Computed values

According to PBEsol, the band of the Si-O stretch of O bonded to Ir and Si (one mode per cell) at the reacting site after the step O-H* + Ir(MeCp)(chd) → O-Ir(chd)* + MeCpH (chd = 1,3-cyclohexadiene) on low-cristobalite SiO2(101) (single-silanol coverage: 4.9 nm⁻²) (in-plane cell area of 1.6 nm²) (remark: not checked against measurements; the product may have lower forms; rough, from few k-points) has an IIR per cell (in-plane, x + y) of 24 km/mol.
At the r2SCAN+rVV10 level, initially bare tetragonal SrTiO3(001), SrO-ended, after replacing 5.0 O per nm² by 2 Cl each (1.21 nm² cell) (remark: a rebuilt layer, which a real surface needn't reach) shows an average Bader charge, before surface modification, on surface Sr atoms that receive 4 added Cl of 1.61 e, a Q_Bader (mean, after modification) of surface Sr bonded to 4 added Cl of 1.60 e, a mean Sr–O back-bond length before modification, for back bonds that stay intact, surface Sr bonded to 4 of the added Cl of 2.633 Å and an average length of the unbroken Sr–O back bonds after surface modification, for surface Sr atoms with 4 added Cl attached of 2.656 Å.
At the optB86b-vdW level, a bilayer of GaSe-type Ga2SeTe (Se-Ga-Ga-Te from the bottom) on ZrSe2 sliding from AbC AccA to AbC BaaB stacking (atomic planes listed from the bottom, A/B/C for anions, layers strained to share one in-plane unit cell) (remark: not checked against measurements; rough, as the gap is nearly or fully closed; sensitive to the choice of valence shells) shows an interlayer binding energy (in AbC AccA stacking) of 20.15 meV/Å², a sliding energy barrier per cell from AbC AccA stacking of 22.05 meV per unit cell, a sliding barrier per area out of AbC AccA stacking of 1.719 meV/Å^2, an interlayer sliding barrier for sliding away from AbC BaaB stacking of 8.85 meV per unit cell and an ideal interlayer shear strength for sliding from AbC AccA stacking of 343 MPa.
According to r2SCAN ΔSCF on r2SCAN+rVV10 geometries, an O atom (in O2; bonded to O, and to Si of the surface) of reacted O3 (split into O (on N) and O2 (on Si)) on a-Si3N4 whose surface holds 4.3 F and 4.3 NH per nm² (at a coverage of 0.86/nm²) (remark: its lab check passed, but had no case like this; one small patch, and a learned potential made the glass; the surface is metastable, as it has a lower form; other products may be lower) has an O 1s BE (vs. E_vac of the adsorbate-free surface, one-point calibration to experiment) of 537.94 eV.
At the r2SCAN-D4/SMD//B3LYP-D4 with no outer waters level, the aqueous conversion of [WF4(H2O)2] (octahedral, triplet) to [WF4(H2O)3] (capped trigonal prismatic, triplet) (water in the balanced reaction taken as liquid) (remark: not checked against measurements) shows a ΔG°(25 °C) of 35.6 kJ/mol.
According to r2SCAN on HSE06 geometries, the H_{i}–Zr_{Y} center in bixbyite Y2O3 (charge -1, spin 1/2, on the Y site with 6 O at a mean 2.28 Å, about C1 symmetry, nucleus: Zr with 6 O at 2.15 to 2.26 Å, part of the defect and with the most spin) (remark: not checked against measurements) has a quadrupole interaction constant eQV_zz/h for zirconium-91 of -34.4 MHz.
At the r2SCAN ΔSCF level, a Zn atom (neighbours O at 1.87, 1.94, 1.95 and 2.41 Å; nearest metal Zn at 2.58 Å; 2.34 Å from the defect) at an O vacancy (charge +2; the missing O was bonded to 1 In and 3 Zn; nearest metals Zn at 2.2 Å, In at 2.3 Å, Zn at 2.3 Å, Zn at 2.5 Å and Zn at 3.3 Å) in amorphous InZnO_x (In/Zn = 1/5) (remark: not checked against measurements; a learned potential made the glass; without the cell's charged background, about 0.2 eV higher per unit of positive charge) shows a Zn 2p binding energy relative to the average for zinc in the defect-free film of 0.52 eV.
According to HSE06//r2SCAN+rVV10, OH/H2O-terminated AlN(0001) (3:1, one ligand on every top Al) after HF adsorption at 8.0 nm⁻² (surface area of 1.00 nm² per cell) (remark: a rebuilt layer, which a real surface needn't reach; the polar slab has an unscreened field; the starting surface has a lower form) has a highest occupied state of the slab's upper half relative to the vacuum level of -7.91 eV.
At the TASK level, interstitial O near the SiO2/Si0.5Ge0.5(001) interface, with the Si0.5Ge0.5 strained to Si (0.8-Å depth in Si0.5Ge0.5 relative to interface 2, 2 Si first neighbours at q = 0 versus 2 at q = -2) (remark: one site in one model; one charge is only metastable; its rebonding leaves an atom further out short of a bond; not converged with the cell's size; its depth differs with its charge; the same calculation in HSE06 missed its lab check) shows a thermodynamic charge transition level ε(0/-1) referenced to the Si0.5Ge0.5 valence band maximum of 2.52 eV and a thermodynamic charge transition level ε(0/-2) referenced to the Si0.5Ge0.5 valence band maximum of 1.63 eV.
According to rev-vdW-DF2, the reaction N2O* → N2* + O* on Ir(111) precovered with 2.9 PF3 per nm² (1.03 nm² cell) has a transition-state N–O bond length for the bond being broken of 1.51 Å, a TS imaginary mode frequency with a frozen slab (absolute value) of 433 cm⁻¹, a Bader charge on the adsorbate in the transition state (net) of -0.73 e and a zero-point energy correction to the forward activation energy of -0.03 eV.
At the HSE06 level, Mo on Si's site in 3C-SiC (space group F-43m) (3C polytype, charge 0, spin 1, about Td symmetry, nucleus: Si with 4 C at 1.88 to 1.89 Å, 5.34 Å from the atom with the most spin, mean of 12 alike) (remark: the isotropic part lacks core polarization) shows a ²⁹Si isotropic hf coupling (Axx + Ayy + Azz)/3 of -0.80 MHz and an axial spin-dipolar term b of the ²⁹Si A-tensor (A∥ = a_iso + 2b) of -0.09 MHz.
According to HSE06, the Mo_{In}–Al_{In} center in bixbyite In2O3 (charge +2, spin 1/2, on the In site with 6 O at a mean 2.18 Å and the In site with 6 O at a mean 2.19 Å, about C1 symmetry, nucleus: Mo with 6 O at 1.81 to 2.24 Å, part of the defect and with the most spin) (remark: transition-metal guests' couplings missed their lab check; the orbital term is left out, and may be large) has a ⁹⁵Mo HFC tensor principal component closest to zero of 48.8 MHz, an intermediate-magnitude principal value of the ⁹⁵Mo hyperfine tensor of 70.7 MHz, a ⁹⁵Mo HFC tensor principal component (largest in magnitude) of 165 MHz and a core-polarization contribution to the isotropic ⁹⁵Mo hyperfine constant of 19.1 MHz.
According to HSE06-D3(BJ)//r2SCAN+rVV10, the etch step (*Si)(*SiH)2SiF + H2O2(g) → (*SiH)2SiF(OH) + *Si(OH) (H2O2 breaking the Si-Si back bond) on H-terminated Si(110) (one H per surface Si atom) (simulation cell of 1.25 nm²) (remark: its k-points omit Γ, so the gap may be too wide) has a calculated energy gap Eg of the thin slab with its surface states prior to the reaction of 2.51 eV, a slab HOMO energy vs. vacuum before the reaction step of -5.70 eV, a pre-reaction lowest unoccupied energy level of the slab with respect to vacuum of -3.18 eV, a calculated electronic gap of the thin product slab (surface states included, no gas-phase products present) of 2.54 eV, a highest occupied energy level of the slab relative to vacuum after the reaction step and removal of any gaseous product of -5.50 eV and a lowest unoccupied energy level of the slab relative to vacuum after the reaction step and removal of any gaseous product of -2.96 eV.
According to HSE06, the V_{O}–Y_{Hf} center in ferroelectric orthorhombic HfO2 (charge 0, spin 1/2, on the O site with 3 Hf at a mean 2.10 Å, about C1 symmetry, nucleus: O with 3 Hf at 2.02 to 2.21 Å, 4.02 Å from the atom with the most spin) (remark: the electron may be partly the host's own) has a spin-up minus spin-down p occupation in the atom's PAW sphere of 0.009 electrons.
At the HSE06 ΔSCF on r2SCAN+rVV10 geometries level, a Cl atom (bonded to Si, and to Zr of the surface; Cl-Si 2.15 Å, Cl-surface Zr 2.81 Å) of intact adsorbed SiHCl3 on bare monoclinic-phase ZrO2 (-111) substrate (at a coverage of 0.75/nm²) (remark: its lab check passed, but had no case like this; at best metastable, as a reacted form is lower) shows a Cl 2p3/2 BE (vs. E_vac of the adsorbate-free surface, one-point calibration to experiment) of 205.00 eV.
According to rev-vdW-DF2, the band of the rock of CH3 bonded to C (mixed with the twist of CH2 bonded to C and Zn; wag of CH2 bonded to C and Zn; the lower in wavenumber of 2 such; 2 modes per cell) at the reacting site after the step O-SiMe3* + ZnEt2 → O-ZnEt* + SiMe3Et (earlier: SiMe3(NMe2) binds at O-H and loses NMe2 as HNMe2) on hydroxylated α-Al2O3(0001) surface with 15.3 bridging OH groups per nm² (in-plane cell area of 1.4 nm²) (remark: not checked against measurements; the product may have lower forms) has an IIR per cell (E ⊥ surface) of 0.7 km/mol.
According to ωB97M-V/SMD//B3LYP-D4, the third transition state in the aqueous cleavage of the B-N bond of B(NH2)(OH)-NHB(NH2)2 (a cluster model of boron nitride) by water (3 further explicit waters, in pure water, associative path; at this point: H transfer) has a Wiberg bond index (WBI) for the B-N bond to the departing group of 0.70, an intrinsic atomic orbital (IAO) charge on the B center of 0.85 e and an intrinsic atomic orbital (IAO) charge of the departing nitrogen of -0.81 e.
At the harmonic transition-state theory on RPBE//rev-vdW-DF2 level, the reaction Cu(P(CH3)3)(acac)* → Cu(P(CH3)3)* + acac* on Al-terminated θ-CuAl2(001) precovered with 10.9 Al per nm² (1.83 nm² cell, acac: acetylacetonate) (remark: the surface itself rearranges; an adsorbed state may be short-lived; it may split as it lands; the saddle has no imaginary mode on a rigid slab; an earlier saddle may be higher) shows a decadic logarithm of the forward rate coefficient in s⁻¹ at 200 °C of 11.2, a decadic logarithm of the forward rate coefficient in s⁻¹ at 300 °C of 11.4 and a decadic logarithm of the forward rate coefficient in s⁻¹ at 400 °C of 11.6.
According to HSE06 on r2SCAN geometries, an O atom (bonded to 3 Ga; 2.72 Å from the defect) at an O vacancy holding one H (charge +1; as H on metal; the missing O was bonded to 3 Ga; nearest metals Ga at 1.6 Å, Ga at 1.9 Å, Ga at 3.0 Å, Ga at 3.2 Å and Ga at 3.6 Å) in amorphous GaZnO_x (Ga/Zn = 5/1) (remark: such values missed their lab check; a learned potential made the glass; includes a lasting rearrangement of the glass) has a ¹⁷O quadrupolar coupling constant C_Q of 6.95 MHz.
At the r2SCAN+rVV10 level, the reaction NH3(g) → NH2* + H* (dissociative adsorption; NH2 goes to the In atom and H to the As atom) at two bonded surface atoms (bare In and bare As) on clean InAs(110) (1.57 nm² cell) shows an interatomic distance of the newly created N-In bond in the reaction product of 2.05 Å and an interatomic distance of the newly created H-As bond in the reaction product of 1.54 Å.
At the harmonic transition-state theory on r2SCAN+rVV10//rev-vdW-DF2 level, dissociation of adsorbed Al(dmap)Cl2 into adsorbed AlCl2 and adsorbed dmap on Al-terminated Ni2Al3(10-11) (dmap: 1-dimethylamino-2-propoxide) (remark: the same calculation in rev-vdW-DF2 missed its lab check on barriers; DFT didn't follow the whole path) shows a decadic logarithm of the forward rate coefficient in s⁻¹ at 200 °C of -0.5, a decadic logarithm of the forward rate coefficient in s⁻¹ at 300 °C of 2.0, a decadic logarithm of the forward rate coefficient in s⁻¹ at 400 °C of 3.7, a log10(k_rev/s⁻¹) at 300 °C, per site at unit coverages of 3.7 and a log10 of the reactive sticking coefficient at 300 °C of 0.0.
According to RPBE//r2SCAN+rVV10, the ligand transfer F* + Al(C2H5)3 → C2H5* + AlF(C2H5)2, which hands C2H5 to a top Al atom (originally bonded to 5 F) on 5-fold site of α-AlF3(01-12) (surface area of 1.92 nm² per cell) (remark: r2SCAN+rVV10 missed its lab check on barriers; a higher saddle may lie on the way; a lower path may exist) has an intrinsic activation energy (relative to the adsorbed reactant) of 0.96 eV, an energy of the TS referenced to the separated reactants of 0.61 eV and an Ea,reverse relative to an intermediate of 0.23 eV.
At the r2SCAN with a full core hole level, an O atom (neighbours Ga at 1.81 Å (which has 4 O), Zn at 1.94 Å (3 O), In at 2.09 Å (5 O); 2.86 Å from the defect) at an O vacancy (charge 0; the missing O was bonded to 1 Ga and 3 Zn; nearest metals Zn at 1.6 Å, Ga at 1.7 Å, Zn at 2.3 Å, Zn at 2.5 Å and In at 3.2 Å) in amorphous indium gallium zinc oxide with an atomic ratio of In:Ga:Zn = 3:2:1 (broadening of 1 eV, energy axis shifted so the ZnO peak matches experiment) (remark: such values missed their lab check; a learned potential made the glass) shows an E_onset (O K-edge, σ = 0.25 Mb) of 532.24 eV, a center of mass of the O K-edge XAS spectrum between 528 and 548 eV of 538.58 eV, a position of the 1st of 3 absorption peaks at the O K edge of 534.2 eV, a position of the 2nd of 3 oxygen K-edge absorption peaks of 537.6 eV and an E_peak (O K-edge absorption, peak 3 of 3) of 544.3 eV.
According to ωB97M-V/SMD//B3LYP-D4, NH2O⁻-induced Si–Si bond breaking in water at a SiF2-Si edge position of the H-passivated Si10 cage mimicking Si(100) (with 3 extra explicit water molecules and 1 M etchant, via an associative route) (remark: this method missed its lab check; in ωB97M-V/SMD it lies below a neighboring minimum, so is no barrier from that side) has a free energy of the H-transfer transition state TS3 relative to the isolated reactants at 25 °C of -32.6 kJ/mol.